Compound & Space group & Method & Remark & Mean electron effective mass [m_e] \\
\hline
Lu2AlGaO6 & R3, rhombohedral & DFT (r2SCAN) & - & 0.41 \\
Ga2Al4P2Sb3As & P1, triclinic & DFT (r2SCAN) & doubtful & 0.37 \\
NiPt3O8 & P-3m1, trigonal & rev-vdW-DF2 & - & 1.82 \\
Li2AgNbS4 & P-42m & WC & - & 1.12 \\
GeLu2TiO6 & R3, rhombohedral & optB88-vdW & - & 1.87 \\
SnSi2Ge3 & Imm2, orthorhombic & DFT (PBE) & doubtful: the gap is so narrow that the bands may be inverted & 0.27 \\
Ga4As2BrCl & Pm, monoclinic & DFT (PBEsol) & - & 0.42 \\
Mg4Zn2CdO7 & C2/m, monoclinic & DFT (r2SCAN) & - & 0.29 \\
ScTaN2O & Cmmm & DFT (PBE) & doubtful & 0.40 \\
K3AgCrSeO8 & P3m1, trigonal & DFT (PBE) & doubtful & 5.51 \\
CdGeI4 & Pm, monoclinic & PBE+D3(BJ) & - & 0.63 \\
MgZnGa4O8 & F-43m, cubic & mBJ & - & 0.36 \\